DFT results

r2SCAN+rVV10 gives a freestanding (110)-oriented monoclinic Hf$_{0.5}$Zr$_{0.5}$O$_2$ (P21/c) thin film with a thickness of 8 cation layers (Hf and Zr in alternate planes, with 1 HCl taken up on each face per 38 Å² cell) (remark: not checked against measurements; sensitive to the arrangement of H) a deviation of the cation interplanar spacing d_1,2 from its bulk value (planes indexed from the higher-vacuum-level surface) of -9.4 %, a deviation of the cation interplanar spacing d_2,3 from its bulk value (planes indexed from the higher-vacuum-level surface) of 3.9 %, a deviation of the cation interplanar spacing d_3,4 from its bulk value (planes indexed from the higher-vacuum-level surface) of -2.4 %, a deviation of the cation interplanar spacing d_4,5 from its bulk value (planes indexed from the higher-vacuum-level surface) of 1.5 %, a deviation of the cation interplanar spacing d_5,6 from its bulk value (planes indexed from the higher-vacuum-level surface) of -2.1 % and a deviation of the cation interplanar spacing d_6,7 from its bulk value (planes indexed from the higher-vacuum-level surface) of 3.2 %.
r2SCAN+rVV10 gives a free-standing (10-10) film of 10 cation layers cut from α (corundum, R-3c) Ga2O3 (indexed on a 5.0 × 5.0 × 13.4 Å cell, bare) (remark: this method missed its lab check) a cation interlayer relaxation Δd_1,2 vs. bulk (counted from the surface inward, top and bottom averaged) of -28.4 %, a cation interlayer relaxation Δd_2,3 vs. bulk (counted from the surface inward, top and bottom averaged) of 15.9 %, a cation interlayer relaxation Δd_3,4 vs. bulk (counted from the surface inward, top and bottom averaged) of -6.4 %, a cation interlayer relaxation Δd_4,5 vs. bulk (counted from the surface inward, top and bottom averaged) of 3.5 % and a cation interlayer relaxation Δd_5,6 vs. bulk (counted from the surface inward, top and bottom averaged) of -3.3 %.